| compound | system | functional | remark | initial-state Hf 4f binding-energy shift from the perfect crystal (one atom 3.3 Å from the defect's centre) [eV] | initial-state Hf 4f binding-energy shift from the perfect crystal (one atom 3.4 Å from the defect's centre, the lower in value of 2 sorts there) [eV] | initial-state Hf 4f binding-energy shift from the perfect crystal (one atom 3.4 Å from the defect's centre, the higher in value of 2 sorts there) [eV] | initial-state Hf 4f binding-energy shift from the perfect crystal (one atom 3.5 Å from the defect's centre, the lower in value of 2 sorts there) [eV] | initial-state Hf 4f binding-energy shift from the perfect crystal (mean over 3 atoms 3.5 Å from the defect's centre, the higher in value of 2 sorts there) [eV] | initial-state Hf 4f binding-energy shift from the perfect crystal (one atom 3.9 Å from the defect's centre) [eV] |
|---|---|---|---|---|---|---|---|---|---|
| monoclinic HfO<sub>2</sub> | mercury at the hafnium position (Hg<sub>Hf</sub>), charge -2 | r2SCAN | such values missed their lab check, which had only other elements; the frozen core may make Hf's shifts 10 to 20% too large | -0.56 | -0.51 | -0.40 | -0.55 | -0.43 | -0.57 |